Calculated properties

compound, symmetry, system, theory, remark, density of states within about 0.4 eV of the Fermi energy [states/eV per atom], degree of spin polarisation around E_F [%], max. atomic spin moment m_s [μ_B]
tetragonal ordered MgMnSi0.75Ge0.25, I4mm, +1.5% strain applied along the [110] axis, HISS, not the ground state, 0.236, -16.45, 4.355